Computed values

## Hf5Co4Pd [P4/mmm], (101) surface, 9.2 Å film
GGA-PBEsol results
mean density of states in a window of roughly ±0.2 eV centred on EF: 0.888 states/eV per atom
electron spin polarization in an energy window around EF: -6.66 %
maximum local spin moment: 0.725 Bohr magnetons

## Cu-Al compound CuAl4 [I4/mmm], (110) surface plane, 8.0 Å thick film
GGA-PBEsol results
remark: doubtful
mean density of states in a window of roughly ±0.2 eV centred on EF: 0.346 states/eV per atom

## Sr-Rh-Pt compound Sr4RhPt [C2/c], (001) surface plane, 11.1 Å thick film
GGA-PBEsol results
mean density of states in a window of roughly ±0.2 eV centred on EF: 0.532 states/eV per atom

## Au3Ag2In [Pmmn], (100) surface, 9.6 Å film
GGA-PBEsol results
mean density of states in a window of roughly ±0.2 eV centred on EF: 0.321 states/eV per atom

## Ir-Rh-Ni-Al compound IrRhNi2Al4, (11-20) slab, ~8 Å thick ({110} of the parent cubic lattice)
GGA-PBEsol results
mean density of states in a window of roughly ±0.2 eV centred on EF: 0.413 states/eV per atom

## SrCaNiZn [R3m], (11-20) surface, 6.3 Å film
HSE results
mean density of states in a window of roughly ±0.2 eV centred on EF: 0.580 states/eV per atom

## CaLa2O2 [I4/mmm], (100) surface, 8.2 Å film
HSE12 results
remark: doubtful
mean density of states in a window of roughly ±0.2 eV centred on EF: 0.461 states/eV per atom

## iridium (Ir) [R-3m], (10-11) surface plane, 11.7 Å thick film
HISS results
mean density of states in a window of roughly ±0.2 eV centred on EF: 0.815 states/eV per atom

## Hf2SiAsTe2 [P-4m2], sheet, 2 layers
r2SCAN+D3(BJ) results
mean density of states in a window of roughly ±0.2 eV centred on EF: 0.206 states/eV per atom

## V-Pd compound V5Pd [C2/m]
HSE results
mean density of states in a window of roughly ±0.2 eV centred on EF: 0.573 states/eV per atom

## Ca4Pt3 [R-3m], (0001) surface, 7.9 Å film
GGA-PBEsol results
mean density of states in a window of roughly ±0.2 eV centred on EF: 0.275 states/eV per atom

## Y5SnS4 (yttrium tin sulfide) [I4/m], (100) surface plane, 13.3 Å thick film
r²SCAN results
remark: doubtful
mean density of states in a window of roughly ±0.2 eV centred on EF: 0.456 states/eV per atom